DFT results

| Compound | Symmetry | System | Method | Remark | Result |
|---|---|---|---|---|---|
| trigonal LaZrPd₂Sb₂ | P3̄m1 | - | GGA-PBEsol | without LO-TO splitting | highest optical phonon frequency at Γ 183 1/cm |
| tetragonal CaCuGeH | P4/nmm | - | BEEF-vdW | - | E_f -0.36 eV per atom |
| rhombohedral barium titanate | R3m | +1% uniaxial deformation along [112̄0] | r²SCAN | - | strain energy 0.449 meV per atom; uniaxial stress σ (positive in tension) 1.279 GPa |
| TiV3 | P4/mmm | on the lattice of TiNb3 | LDA | - | density of electronic states g(E) within roughly 0.2 eV on either side of the Fermi level 2.432 states/eV per atom; average electron speed at the Fermi level 2.561 10⁵ m/s; maximum local spin moment 0.001 μB |
| rhombohedral CaCuF₆ | R3̄ | (0001) plane strained biaxially by +0.8% | HSE | - | maximum local spin moment 0.579 μB |
| LaRhP | I41md | -2.4% uniaxial strain along [110] | optB88-vdW | - | density of electronic states g(E) within roughly 0.2 eV on either side of the Fermi level 0.540 states/eV per atom; strain energy 4.228 meV per atom; uniaxial stress σ (positive in tension) -2.827 GPa |
| BeHg2ZnTe4 | R3m | +2.4% biaxial strain in the (10-10) plane | MACE-MPA-0 (machine-learned potential) | - | V/N 32.1 Å³ per atom |
| monoclinic SrGeSe₂ | Cm | - | r²SCAN | - | V/N 28.7 Å³ per atom |